crystal, system, theory, remark, CBM depth below vacuum [eV]
ZnO, "2D form, biaxial in-plane strain ε = +1.5%", PBE+D4+U, -, 3.35
WMoTe₄, 2D form, vdW-DF-cx, -, 3.87
WS₂, "2D form, biaxial in-plane strain ε = +3%", HSE06@PBE, -, 4.10
Sb₂SeTe₂, "2D form, +3% uniaxial strain along the shortest lattice vector, other dimensions fixed", r²SCAN, -, 4.62
SiP, "2D form, lattice parameters set to GeP values", PBEsol+D3(BJ), -, 4.26
In₃GaSe₃S, "2D form, biaxial in-plane strain ε = +1.5%", HSE, -, 4.37
MoTe₂, "2D form, biaxial in-plane strain ε = +3%", HSE, -, 4.06
ZrS₂, "2D form, biaxial in-plane strain ε = -1%", DFT-LDA, -, 5.63
InGaSSe, 2D form, PBE+D3(BJ), -, 4.48
TiSSe, sheet, WC, doubtful, 5.84
GeTaVS₆, 2D form, DFT-LDA, -, 5.57
Pt₂SSe₃, 2D form, GGA-PBE, doubtful, 4.21
WMo₂Re₂S₁₀, "2D form, biaxial in-plane strain ε = +1.2%", AM05, -, 4.31
AlS, 2D form, LAK, -, 3.29
WMoS₄, 2D form, GGA-PBE, -, 5.70
Sn₂GeMgO₄, "2D form, uniaxial strain of +1.6% parallel to the shortest primitive vector", GGA-PBEsol, doubtful, 2.13
Mo₂SSe₃, "2D form, +2% in-plane uniaxial strain perpendicular to the shortest lattice vector, other dimensions fixed", r²SCAN, doubtful, 3.90
CdI₂, 2D form, PBE0@PBE, -, 3.13
PbSe, "2D form, biaxial in-plane strain ε = -2%", GGA-PBEsol, -, 3.15
SnSSe, 2D form, GGA-PBEsol, doubtful, 5.76
ScSbSe₂Te, 2D form, GGA-PBEsol, -, 5.11
Al3Se2S, sheet, r²SCAN, -, 3.83
Tl2Ga2S3Te, sheet, HSE, doubtful, 4.88
GeBi₂STe₃, 2D form, LAK, doubtful, 4.62
SnGeBi₄Te₈, "2D form, +2% in-plane uniaxial strain perpendicular to the shortest lattice vector, other dimensions fixed", GGA-PBEsol, doubtful, 5.08
GaS, 2D form, GGA-PBE, -, 4.07
WSeTe, 2D form, optB88-vdW, doubtful, 4.13
GaN, 2D form, DFT-LDA, -, 3.19
PtSe₂, "2D form, biaxial in-plane strain ε = +4.8%", HSE, -, 4.57
SnPt₂S₂Te₃Se, "2D form, +2.4% uniaxial strain along the shortest lattice vector, other dimensions fixed", PBE0@PBE, doubtful, 3.72
SnPtSe₄, "2D form, uniaxial strain of +2.4% in the sheet plane, transverse to the shortest primitive vector", r²SCAN, -, 4.74
SnGeS₂Se₂, "2D form, uniaxial strain of -2% parallel to the shortest primitive vector", r²SCAN, -, 5.45